## Mg2Ir2Li3Zn (C222, #21)
TM results
remark: doubtful: the cell and its end members may not have kept one structure
mixing energy relative to MgIrZn2 and MgIrLi2 in the I4/mmm structure: -24.92 meV atom⁻¹

## MgIrLiZn (F222, #22)
WC results
remark: doubtful: it includes the strain energy of another functional's geometry
mixing energy relative to MgIrZn2 and MgIrLi2 in the I4/mmm structure: -51.35 meV atom⁻¹

## Mg2Ir2LiZn3 (C222, #21)
r2SCAN meta-GGA results
remark: doubtful: the cell and its end members may not have kept one structure
mixing energy relative to MgIrZn2 and MgIrLi2 in the I4/mmm structure: -26.93 meV atom⁻¹